[DFT-HSE06] SnPbSe4O12 [P-1] (remark: doubtful: it includes the strain energy of another functional's geometry): energy relative to the composition-weighted average of SnSe2O6 and PbSe2O6 in their P21/c forms = -2.052 meV per atom